crystal  space group  theory  result
BaRh₂Sb₂  P4/nmm, tetragonal  r²SCAN  electric field gradient Vzz at Ba 1.17 ×10²¹ V/m²; Ba quadrupolar asymmetry parameter ηQ 0.00; Ba quadrupolar coupling magnitude 6.68 MHz; maximum barium nuclear quadrupole resonance (NQR) frequency 3.34 MHz
BaNi2P4  Immm  r²SCAN  electric field gradient Vzz at Ba -5.36 ×10²¹ V/m²; Ba quadrupolar asymmetry parameter ηQ 0.93; Ba quadrupolar coupling magnitude 30.6 MHz; maximum barium nuclear quadrupole resonance (NQR) frequency 17.4 MHz; electric field gradient Vzz at Ni -1.75 ×10²¹ V/m²; Ni quadrupolar asymmetry parameter ηQ 0.90
Tl4Mg3SnF12  Im-3m  r²SCAN  electric field gradient Vzz at Tl 3.03 ×10²¹ V/m²; Tl quadrupolar asymmetry parameter ηQ 0.00; electric field gradient Vzz at Mg -2.21 ×10²¹ V/m²; Mg quadrupolar asymmetry parameter ηQ 0.00; Mg quadrupolar coupling magnitude 10.6 MHz; maximum magnesium nuclear quadrupole resonance (NQR) frequency 3.19 MHz
BaMgCuAs₂  I-4m2, tetragonal  r²SCAN  electric field gradient Vzz at As -10.4 ×10²¹ V/m²; As quadrupolar asymmetry parameter ηQ 0.33; As quadrupolar coupling magnitude 78.4 MHz; maximum arsenic nuclear quadrupole resonance (NQR) frequency 39.9 MHz
Mn₂Pd₃  I4/mmm, tetragonal  r²SCAN  electric field gradient Vzz at Mn -1.37 ×10²¹ V/m²; Mn quadrupolar asymmetry parameter ηQ 0.36; Mn quadrupolar coupling magnitude 10.9 MHz; maximum manganese nuclear quadrupole resonance (NQR) frequency 3.19 MHz
TaWS₄  Amm2, orthorhombic  r²SCAN+rVV10  electric field gradient Vzz at Ta -14.6 ×10²¹ V/m²; Ta quadrupolar asymmetry parameter ηQ 0.10; Ta quadrupolar coupling magnitude 1121 MHz; maximum tantalum nuclear quadrupole resonance (NQR) frequency 240 MHz; electric field gradient Vzz at W -15.8 ×10²¹ V/m²; W quadrupolar asymmetry parameter ηQ 0.13
Fe₅Cr(PO₄)₆  R3, rhombohedral  r²SCAN+U  electric field gradient Vzz at Cr 0.62 ×10²¹ V/m²; Cr quadrupolar asymmetry parameter ηQ 0.00; Cr quadrupolar coupling magnitude 2.26 MHz; maximum chromium nuclear quadrupole resonance (NQR) frequency 1.13 MHz
C₉H₄Br₃N  P2₁/c, monoclinic  r²SCAN+rVV10  electric field gradient Vzz at N -9.57 ×10²¹ V/m²; N quadrupolar asymmetry parameter ηQ 0.25; N quadrupolar coupling magnitude 4.73 MHz; maximum nitrogen nuclear quadrupole resonance (NQR) frequency 3.84 MHz
YNb₂B₆  P6/mmm, hexagonal  r²SCAN  electric field gradient Vzz at B -0.44 ×10²¹ V/m²; B quadrupolar asymmetry parameter ηQ 0.03; B quadrupolar coupling magnitude 0.431 MHz; maximum boron nuclear quadrupole resonance (NQR) frequency 0.216 MHz
CaN₂Br₂  C2/m, monoclinic  r²SCAN+rVV10  electric field gradient Vzz at Ca 0.71 ×10²¹ V/m²; Ca quadrupolar asymmetry parameter ηQ 0.00; Ca quadrupolar coupling magnitude 0.699 MHz; maximum calcium nuclear quadrupole resonance (NQR) frequency 0.150 MHz; electric field gradient Vzz at N -11.5 ×10²¹ V/m²; N quadrupolar asymmetry parameter ηQ 0.00
LaSnSi  Cmcm, orthorhombic  r²SCAN  electric field gradient Vzz at Si -2.23 ×10²¹ V/m²; Si quadrupolar asymmetry parameter ηQ 0.35
Mg₂Ag₇Sn₂  C2/m, monoclinic  r²SCAN  electric field gradient Vzz at Mg 1.19 ×10²¹ V/m²; Mg quadrupolar asymmetry parameter ηQ 0.57; Mg quadrupolar coupling magnitude 5.75 MHz; maximum magnesium nuclear quadrupole resonance (NQR) frequency 1.63 MHz; electric field gradient Vzz at Sn 7.08 ×10²¹ V/m²; Sn quadrupolar asymmetry parameter ηQ 0.23
YZrF₇  P2₁, monoclinic  r²SCAN  electric field gradient Vzz at Y 4.55 ×10²¹ V/m²; Y quadrupolar asymmetry parameter ηQ 0.49; electric field gradient Vzz at Zr -2.08 ×10²¹ V/m²; Zr quadrupolar asymmetry parameter ηQ 0.98; Zr quadrupolar coupling magnitude 8.86 MHz; maximum zirconium nuclear quadrupole resonance (NQR) frequency 2.35 MHz
GeTe (germanium telluride)  Cmcm, orthorhombic  r²SCAN+rVV10  electric field gradient Vzz at Ge -5.50 ×10²¹ V/m²; Ge quadrupolar asymmetry parameter ηQ 0.00; Ge quadrupolar coupling magnitude 26.0 MHz; maximum germanium nuclear quadrupole resonance (NQR) frequency 4.34 MHz; electric field gradient Vzz at Te 0.88 ×10²¹ V/m²; Te quadrupolar asymmetry parameter ηQ 0.80
V₃IrN  Cmcm, orthorhombic  r²SCAN  electric field gradient Vzz at N 0.50 ×10²¹ V/m²; N quadrupolar asymmetry parameter ηQ 0.11; N quadrupolar coupling magnitude 0.247 MHz; maximum nitrogen nuclear quadrupole resonance (NQR) frequency 0.192 MHz
KV2TeO8  C2/m  r²SCAN  electric field gradient Vzz at K -2.20 ×10²¹ V/m²; K quadrupolar asymmetry parameter ηQ 0.31; K quadrupolar coupling magnitude 3.20 MHz; maximum potassium nuclear quadrupole resonance (NQR) frequency 1.63 MHz; electric field gradient Vzz at V 2.68 ×10²¹ V/m²; V quadrupolar asymmetry parameter ηQ 0.48
Mg₅Zr  P4/mmm, tetragonal  r²SCAN  electric field gradient Vzz at Zr 5.34 ×10²¹ V/m²; Zr quadrupolar asymmetry parameter ηQ 0.00; Zr quadrupolar coupling magnitude 22.7 MHz; maximum zirconium nuclear quadrupole resonance (NQR) frequency 6.82 MHz
Sr₂AcPaO₆  P2₁/c, monoclinic  r²SCAN  electric field gradient Vzz at Pa 17.0 ×10²¹ V/m²; Pa quadrupolar asymmetry parameter ηQ 0.74
Cs₂Na₃TlO₄  P2₁/c, monoclinic  r²SCAN  electric field gradient Vzz at Tl 13.2 ×10²¹ V/m²; Tl quadrupolar asymmetry parameter ηQ 0.26
double perovskite Pb₂MgTeO₆  R-3, rhombohedral  r²SCAN  electric field gradient Vzz at Pb 5.02 ×10²¹ V/m²; Pb quadrupolar asymmetry parameter ηQ 0.00; electric field gradient Vzz at Mg 0.106 ×10²¹ V/m²; Mg quadrupolar asymmetry parameter ηQ 0.00; Mg quadrupolar coupling magnitude 0.508 MHz; maximum magnesium nuclear quadrupole resonance (NQR) frequency 0.152 MHz
Mn₃Cr₂Sb(PO₄)₆  P1, triclinic  r²SCAN+U  electric field gradient Vzz at Sb 2.48 ×10²¹ V/m²; Sb quadrupolar asymmetry parameter ηQ 0.77; Sb quadrupolar coupling magnitude 32.6 MHz; maximum antimony nuclear quadrupole resonance (NQR) frequency 8.96 MHz
BaAgSn₂S₆  C2/c, monoclinic  r²SCAN+rVV10  electric field gradient Vzz at Sn 13.4 ×10²¹ V/m²; Sn quadrupolar asymmetry parameter ηQ 0.63
Ti₃Cu₄In  P4/mmm, tetragonal  r²SCAN  electric field gradient Vzz at Cu 1.20 ×10²¹ V/m²; Cu quadrupolar asymmetry parameter ηQ 0.80; Cu quadrupolar coupling magnitude 6.37 MHz; maximum copper nuclear quadrupole resonance (NQR) frequency 3.51 MHz; electric field gradient Vzz at In 8.53 ×10²¹ V/m²; In quadrupolar asymmetry parameter ηQ 0.00
Ba₅Al₅Sn  P-6m2, hexagonal  r²SCAN  electric field gradient Vzz at Sn 2.96 ×10²¹ V/m²; Sn quadrupolar asymmetry parameter ηQ 0.00